Computed values

With HISS, we obtain for PtNi₆Zn₂ (100) [C2/m, #12] (thickness t = 3.8 Å) (remark: doubtful: it includes the strain energy of another functional's geometry) a surface energy per unit area of 1.25 J/m2.
Calculations on CaYCu₂Ga₄ (110) [Amm2, #38] (thickness t = 5.3 Å) with DFT-PBEsol yield a surface energy per unit area of 1.37 J/m2.
With BEEF-vdW, we obtain for the (100) surface of SrAu2P [I-4m2] (4.3 Å film) a surface energy per unit area of 0.65 J/m2.
Calculations on BaMgPdAl (112̄0) [R3m, #160] (thickness t = 6.7 Å) with mBEEF (remark: doubtful: it includes the strain energy of another functional's geometry) yield a surface energy per unit area of 0.73 J/m2.